- Sc₈C₂N₃ (C2/m, #12), (20-1) face: r2SCAN surface energy 1.3 J/m²
- BaLaGaO₄ (P2₁2₁2₁, #19), (111) face: r2SCAN surface energy 1.1 J/m²
- ZrOs (Pm-3m), (110) surface: r2SCAN surface energy 2.5 J/m²
- LaRhO3 (Pnma), (001) surface: r2SCAN surface energy 1.5 J/m²
- KAgCO₃ (Ibca, #73), (010) face: r2SCAN surface energy 0.2 J/m²
- B20 CoGe, (100) face: r2SCAN surface energy 1.1 J/m²
- Pd₃PtAl₃Si (R3, #146), (11-20) face: r2SCAN surface energy 1.6 J/m²
- CaGd2O4 (Pnma), (100) surface: r2SCAN surface energy 1.0 J/m²
- NbMn (Pm-3m), (111) surface, no spin: r2SCAN surface energy 3.3 J/m²
- CuCdVO₄ (Cmcm, #63), (010) face: PBEsol surface energy 0.4 J/m²
- Nb₃AlC₂ (P6₃/mmc, #194), (10-10) face: r2SCAN surface energy 2.1 J/m²
- MgRhSn₄ (I4/mcm, #140), (001) face: RPBE surface energy 0.3 J/m²
- Zr3InC (Cmcm), (010) surface: r2SCAN surface energy 1.6 J/m²
- Sr₃CdS₄ (P-43m, #215), (210) face: r2SCAN surface energy 0.5 J/m²
- Cu₂BeSiTe₄ (I-42m, #121), (112) face: r²SCAN+rVV10 (remark: may be polar) surface energy 0.6 J/m²
- Ti₂MnOs (Fm-3m, #225), (100) face: r2SCAN surface energy 2.4 J/m²
- SbAs₃Te₆ (P2₁/m, #11), (201) face: r²SCAN+rVV10 surface energy 0.2 J/m²
- Sc5SbTe5 (C2/m), (010) surface: r²SCAN+rVV10 surface energy 0.5 J/m²
- Ni₂GeO₄ (Fd-3m, #227), (210) face: r2SCAN (remark: may be polar) surface energy 1.7 J/m²
- RhSbSe (P2₁3, #198), (110) face: r2SCAN surface energy 1.3 J/m²
- cubic SrSnO₃, (210) face: r²SCAN+rVV10 surface energy 1.7 J/m²
- CaIrBe (P4/nmm, #129), (001) face: r²SCAN+rVV10 surface energy 0.4 J/m²
- Ir₃Al₅ (C2/c, #15), (11-1) face: r2SCAN surface energy 1.9 J/m²
- NdVO3 (Pnma), (111) surface: r2SCAN (remark: may be polar) surface energy 1.6 J/m²